tetragonal V2YTlO8 in I-4m2
functional: r²SCAN
VB1–VB2 splitting: 0.15 eV

monoclinic YErTl2S4 in P2/m
functional: r2SCAN+rVV10
VB1–VB2 splitting: 0.85 eV

CaMg30ZnO32 in P4/mmm
functional: r²SCAN
VB1–VB2 splitting: 0.31 eV

monoclinic HfLa2Cs2Se6 in C2/m
functional: r2SCAN+rVV10
VB1–VB2 splitting: 0.00 eV

monoclinic LaCO in C2/m
functional: r²SCAN
VB1–VB2 splitting: 0.33 eV

monoclinic gallium tantalate in C2/m
functional: r²SCAN
VB1–VB2 splitting: 0.02 eV

monoclinic CsAlF4·2H2O in C2/c
functional: r²SCAN
VB1–VB2 splitting: 0.00 eV

Rb2ErTmSe4 in P2/m
functional: r2SCAN+rVV10
VB1–VB2 splitting: 0.00 eV

tetragonal sodium tetrafluoroaurate in I4/mcm
functional: r²SCAN
VB1–VB2 splitting: 0.04 eV

tetragonal PdCs2I2Cl4 in I4/mmm
functional: r2SCAN+rVV10
VB1–VB2 splitting: 0.00 eV

monoclinic TlNa3K2Br6 in C2/m
functional: r2SCAN+rVV10
VB1–VB2 splitting: 0.84 eV

orthorhombic Li2OHAt in Pnma
functional: r²SCAN
VB1–VB2 splitting: 0.00 eV

monoclinic CeLi2S3 in C2/c
functional: r²SCAN
VB1–VB2 splitting: 0.19 eV

trigonal Cs2CeP2O8 in P-3m1
functional: r²SCAN
VB1–VB2 splitting: 0.00 eV

monoclinic YRb2CsF6 in C2/m
functional: r²SCAN
VB1–VB2 splitting: 0.00 eV

triclinic pyridine iodine monochloride in P-1
functional: r2SCAN+rVV10
VB1–VB2 splitting: 0.01 eV

orthorhombic GeSF2 in Pnna
functional: r2SCAN+rVV10
VB1–VB2 splitting: 0.00 eV

TlPbAsF6 in P3
functional: r2SCAN+rVV10
VB1–VB2 splitting: 0.24 eV

monoclinic HfRbSe2F in P21/m
functional: r2SCAN+rVV10
VB1–VB2 splitting: 0.17 eV

Sc2Te3 in C2/c
functional: r2SCAN+rVV10
VB1–VB2 splitting: 0.01 eV

monoclinic CuBa2AsO in P21/m
functional: r2SCAN+rVV10
VB1–VB2 splitting: 0.11 eV

monoclinic InK3Cl6 in P21/c
functional: r2SCAN+rVV10
VB1–VB2 splitting: 0.00 eV

trigonal Sc3SI4Br3 in P3m1
functional: r2SCAN+rVV10
VB1–VB2 splitting: 0.00 eV

rhombohedral Bi2CaS4 in R-3m
functional: r2SCAN+rVV10
VB1–VB2 splitting: 0.69 eV